Formula, Space group, Method, Remark, Result
trigonal LaGaSi2, P-3m1, r2SCAN meta-GGA, -, ρ_calc 5.079 g/cm^3; ⟨dNN⟩ 2.634 Å; lattice constant a 4.189 Å; lattice constant c 11.40 Å; mean Ga-site bond distance (CN = 4) 2.500 Å
tetragonal CaMg2Ag2, I4/mmm, r2SCAN meta-GGA, -, lattice constant a 4.303 Å; lattice constant c 12.56 Å; ρ_calc 4.347 g/cm^3; ⟨dNN⟩ 2.868 Å; min. Ag–1NN distance 2.708 Å; first-shell Ag bond distance (max.) 2.797 Å
tetragonal CdIrZn2, I-4m2, PET-OMat-S (machine-learned potential), -, elastic constant C44 57.19 GPa; Poisson's ratio (Hill) 0.386
Zr6Zn2P, P-62m, r2SCAN meta-GGA, -, theoretical bandgap energy 0.0 eV
rhombohedral SnPb3S3Se, R3m, DFT-LDA, without LO-TO splitting, maximum zone-center phonon frequency (no LO-TO splitting) 231 cm⁻¹
cubic K2HfTeO6, Fm-3m, r2SCAN meta-GGA, -, lattice constant a 8.008 Å; ρ_calc 6.212 g/cm^3; ⟨dNN⟩ 2.123 Å; min. O–1NN distance 1.926 Å; first-shell O bond distance (max.) 2.078 Å
SrCaMn4P4, Cmmm, PBEsol+DMFT, -, largest screened d-shell local moment in the paramagnetic phase 1.161 μ_B; maximum short-time (τ = 0) d-shell moment 2.203 μ_B; quasiparticle mass enhancement factor m*/mb 2.576
tetragonal CaMg6Y, P4/mmm, GGA-PBEsol, -, phonon-limited basal-plane resistivity at room temperature 19.57 μΩ cm; phonon-limited electrical resistivity ρc at room temperature 16.01 μΩ cm; λe-ph 0.323; electron mean free path at room temperature 7.661 nm